DFT results

[TASK] delafossite AlAgO2 (R-3m): calculated difference between the minimum direct gap and the fundamental gap with the TASK functional = 1.62 eV